{"compound": "Ti5Pb3", "space_group": "P63/mcm", "method": "LDA", "density of states within about 0.4 eV of the Fermi energy [states/eV per atom]": 1.107}
{"compound": "Pt8Cu3AgGa4", "space_group": "Immm", "system": "at 5 GPa", "method": "PBEsol", "theoretical bandgap [eV]": 0.00}
{"compound": "La2Hf2SiO9", "space_group": "C2/m", "method": "HSE06", "theoretical smallest direct gap [eV]": 5.845}
{"compound": "2H-TaS2", "space_group": "P63/mmc", "system": "+1% biaxial strain in the (0001) plane", "method": "HSE06+D3(BJ)", "theoretical bandgap [eV]": 0.00}
{"compound": "B2 CoSi", "method": "N12", "magnetic moment per atom [μ_B/atom]": 0.24}
{"compound": "BaFePtO6", "space_group": "P-31c", "system": "spins ferromagnetic", "method": "LDA", "density of states within about 0.4 eV of the Fermi energy [states/eV per atom]": 0.524, "DOS spin polarization near E_F [%]": 22.24, "maximum atom-resolved spin moment [μ_B]": 1.864}
{"compound": "H8NC3Cl", "space_group": "P21/c", "system": "+2.4% uniaxial strain along [010], other dimensions held", "method": "r²SCAN+D3(BJ)-ATM", "remark": "without LO-TO splitting", "highest Γ-point phonon frequency [1/cm]": 3143}
{"compound": "Ti5N4", "space_group": "I4/m", "method": "MACE-MPA-0 (machine-learned potential)", "E_form [eV per atom]": -1.68}
{"compound": "C18H12AgS12", "space_group": "P-1", "method": "rVV10", "cell volume per atom [Å³ per atom]": 12.9}
{"compound": "C4H4Cl2", "space_group": "P-1", "method": "r²SCAN+D3(BJ)", "cell volume per atom [Å³ per atom]": 13.1}
{"compound": "Sc2GeSe", "space_group": "Fmmm", "method": "SOGGA", "remark": "doubtful: it includes the strain energy of another functional's geometry", "E − E(Pmmn ordering) [meV/atom]": -4.339}
{"compound": "V4CrMo", "space_group": "Cmmm", "method": "HISS", "density of states within about 0.2 eV of the Fermi energy [states/eV per atom]": 0.779}
{"compound": "LiHg2TlTe4", "space_group": "I-42m", "method": "PBEsol", "cell volume per atom [Å³ per atom]": 33.9}
{"compound": "Al6N2P3As", "space_group": "P3m1", "system": "at 8 GPa", "method": "PBEsol", "reflectivity at 589 nm [%]": 27.21, "n at 589 nm": 3.175, "imaginary refractive index (589 nm)": 0.130, "n at 193 nm": 1.828, "imaginary refractive index (193 nm)": 2.624}
{"compound": "YScCu2Te4", "space_group": "P2/m", "method": "r2SCAN", "length of lattice vector a [Å]": 6.877, "b [Å]": 4.278, "c [Å]": 7.450, "crystallographic density D_x [g/cm³]": 5.851, "mean nearest-neighbor separation [Å]": 2.694, "∠(a, c) of the conventional cell [°]": 92.60}
{"compound": "Hg5ZnSe3Te3", "space_group": "P3m1", "method": "Stillinger-Weber (force field)", "Hill shear modulus [GPa]": 17.40, "VRH Young's modulus [GPa]": 46.62, "stiffness matrix element C11 [GPa]": 71.84, "stiffness matrix element C12 [GPa]": 37.69, "stiffness matrix element C13 [GPa]": 34.88, "stiffness matrix element C33 [GPa]": 78.48}
{"compound": "FePtNiSi3", "space_group": "Pmm2", "method": "r2SCAN", "density of states within about 0.2 eV of the Fermi energy [states/eV per atom]": 0.613}
{"compound": "Ta2Nb2SiC2", "space_group": "R3m", "system": "biaxially strained by +1.2% in the (0001) plane", "method": "PBEsol", "cell volume per atom [Å³ per atom]": 13.9}
{"compound": "Ag5Si", "space_group": "Amm2", "method": "r2SCAN", "length of lattice vector a [Å]": 4.684, "b [Å]": 2.864, "c [Å]": 15.13, "crystallographic density D_x [g/cm³]": 9.282, "mean nearest-neighbor separation [Å]": 2.853, "minimum distance from Si to its nearest neighbors [Å]": 2.846}
{"compound": "Mg2LaRh", "space_group": "Cmcm", "method": "r2SCAN", "remark": "doubtful: it relaxed to a cell whose proportions differ from the given one's by over 8%", "density of states within about 0.2 eV of the Fermi energy [states/eV per atom]": 0.681}
{"compound": "Fe2Te3O12", "space_group": "P21/c", "method": "HISS", "remark": "not the ground state; doubtful", "hole eff. mass (directional harmonic avg.) [m₀]": 2.092}
{"compound": "Zr4Ga3Al", "space_group": "Pmm2", "method": "PBEsol", "bulk modulus K [GPa]": 120}
{"compound": "BaSrCa4O6", "space_group": "C2/m", "method": "PET-OMat-S (machine-learned potential)", "cell volume per atom [Å³ per atom]": 16.0}
{"compound": "hcp Al", "space_group": "P63/mmc", "system": "+5.4% shear strain between [0001] and [11-20]", "method": "r2SCAN", "mean nearest-neighbor separation [Å]": 2.775, "minimum distance from Al to its nearest neighbors [Å]": 2.775, "largest Al–ligand distance in the first coordination shell [Å]": 2.899}